{"compound": "LiTaN2", "space_group": "I-42d", "method": "DSH", "computed energy band gap [eV]": 3.5}
{"compound": "NbTiGe", "space_group": "I4/mmm", "method": "HISS", "computed energy band gap [eV]": 0.0}